Simulation summary

According to HSE06-D3//r²SCAN+rVV10, Mo(NtBu)2(NMe2)2 adsorbed on amorphous SiO2 with 4.1 Si-CH3 per nm² (molecular adsorption, coverage 0.34 nm⁻²) (remark: not checked against measurements; one small patch, and a learned potential made the glass) has an adsorption energy, defined as E(adsorbate/surface) − E(surface) − E(free adsorbate) of -1.02 eV. At the r²SCAN+rVV10//rev-vdW-DF2 level, O2 adsorbed on a (111) rhodium surface already carrying 1.3 acetylacetonate groups per square nanometer (1.57 nm² cell, acac: acetylacetonate) (remark: the same calculation in rev-vdW-DF2 missed its lab check on clean surfaces; the slab's lower magnetic state isn't used) shows an energy of adsorption (negative = exothermic) of -1.79 eV. At the HSE06-D3//r²SCAN+rVV10 level, MoO2Cl2 adsorbed on hydroxylated anatase TiO2(001), with 4.7 terminal OH per nm² (coverage 0.78 per nm², intact) (remark: not checked against measurements; distant slab atoms move, so it may depend on the cell's size; the real surface's reconstruction is left out) shows an adsorption energy, defined as E(adsorbate/surface) − E(surface) − E(free adsorbate) of -1.35 eV. According to RPA+rSE@PBEsol//r²SCAN+rVV10, H2S adsorbed on bare Ge(100), with buckled dimers (p(2×2)) (coverage 0.78 per nm², intact) (remark: this method missed its lab check) has an adsorption energy, defined as E(adsorbate/surface) − E(surface) − E(free adsorbate) of -0.68 eV. At the RPBE//rev-vdW-DF2 level, CH3C(O)CHO on the (111) surface of copper (remark: the same calculation in rev-vdW-DF2 missed its lab check) shows an energy of adsorption (negative = exothermic) of 0.18 eV and a formation energy taking CH4(g), H2O(g) and H2(g) as reference states of 5.52 eV. According to RPBE, Si2H6 on O-precovered W(110) (half monolayer, threefold hollows, 2×1 periodicity) (molecular adsorption, coverage 0.88 nm⁻²) (remark: not checked against measurements; at best metastable, as a reacted form is lower in r2SCAN+rVV10) has an adsorption energy, defined as E(adsorbate/surface) − E(surface) − E(free adsorbate) of -0.02 eV. According to optB88-vdW//rev-vdW-DF2, CH3C(CH2)CH3 adsorbed on Mo(111) (remark: the same calculation in rev-vdW-DF2 missed its lab check) has an energy of adsorption (negative = exothermic) of -1.32 eV and a formation energy (reference species: CH4(g), H2(g)) of 1.95 eV. According to RPBE-D3//r²SCAN+rVV10, N2 adsorbed on Si(111), with one H on each top Si atom (coverage 0.87 per nm², intact) (remark: not checked against measurements) has an adsorption energy, defined as E(adsorbate/surface) − E(surface) − E(free adsorbate) of -0.08 eV. According to rev-vdW-DF2, adsorbed F atom on the bare (10-10) surface of ruthenium (1.09 adsorbates per nm²) (remark: the same calculation in r2SCAN+rVV10 missed its lab check) has an adsorption energy, defined as E(adsorbate/surface) − E(surface) − E(free adsorbate) of -4.54 eV and an adsorption energy relative to ½ F2 of -3.36 eV. According to RPBE//rev-vdW-DF2, the Si-terminated HfSi(210) slab with CH3NCH2 adsorbed (bulk axes b < c < a) (remark: the same calculation in rev-vdW-DF2 missed its lab check) has an energy of adsorption (negative = exothermic) of -0.64 eV and a formation energy taking CH4(g), NH3(g) and H2(g) as reference states of 2.68 eV. At the ωB97M-V//r²SCAN+rVV10 level, SiMe3Cl adsorbed on a free monolayer of WS2 (molecular adsorption, coverage 0.72 nm⁻²) (remark: not checked against measurements) shows an adsorption energy, defined as E(adsorbate/surface) − E(surface) − E(free adsorbate) of -0.46 eV. At the RPA@PBEsol//r²SCAN+rVV10 level, CF2 adsorbed on hydroxylated α-Al2O3(0001), with 15.3 bridging OH per nm² (coverage 0.73 per nm², intact) (remark: not checked against measurements) shows an adsorption energy, defined as E(adsorbate/surface) − E(surface) − E(free adsorbate) of -0.28 eV.